Simulation summary

compound, space group, method, result
NaDySe2, R-3m, r2SCAN+rVV10, mean Bader basin volume (Na) 9.4 Å³; mean Bader basin volume (Dy) 16.3 Å³; mean Bader basin volume (Se) 37.2 Å³
ordered Ca4Sb2.5As0.5, I-4, r2SCAN+rVV10, elastic constant (C16) -3.8 GPa
Rb2PtH2, R-3m, r2SCAN+rVV10, calculated band gap 2.43 eV
Cs2Hg3I8·H2O, Cm, r2SCAN+rVV10 shifted to the HSE06 gap, refractive index at 589 nm (along b) 2.21; refractive index at 589 nm (at 23° from a) 2.25; refractive index at 589 nm (at 41° from c) 2.38